formula & case & theory & remark & result \\
\hline
decomposition of *CH$_3$OH to *CH$_3$ and *OH on PF$_3$-modified Rh(111) (PF$_3$ coverage 3.0 nm⁻²) & A = 1.01 nm² & RPBE//rev-vdW-DF2 & - & barrier height from the adsorbed reactant to the transition state 1.94 eV; E$_a$ of the reverse step, with the products adsorbed apart as the reference 1.61 eV; E$_{TS}$ − E(gas-phase reactant) 1.92 eV; change in apparent activation energy relative to the clean surface, both measured from the gas phase -0.05 eV \\
CCCHCHO* dissociation to CHCHCC* + O* at the (100) surface of iridium & - & r²SCAN+rVV10//rev-vdW-DF2 & the same calculation in rev-vdW-DF2 missed its lab check & barrier height from the adsorbed reactant to the transition state 0.88 eV \\
reaction Ru(cymene)(chd)* → Ru(chd)* + cymene* on Ru(0001) precovered with 5.0 H per nm² & 1.59 nm² cell, chd: 1,3-cyclohexadiene, cymene: p-cymene & r²SCAN+rVV10//rev-vdW-DF2 & the same calculation in rev-vdW-DF2 missed its lab check on clean surfaces' barriers; the search may have missed a lower arrangement of the layer; DFT didn't follow the whole path & barrier height from the adsorbed reactant to the transition state 1.07 eV \\